First-principles data

We ran r²SCAN+rVV10 on PH3 adsorbed on amorphous SiO₂ with 4.1 OH/nm² (1.45 nm² cell) (remark: one patch of a glass that a learned potential made; the slab has a lower form) and found that its nearest-neighbor distance from the molecule's P to surface H is 2.31 Å and its adsorbate net charge from Bader analysis is 0.07 e.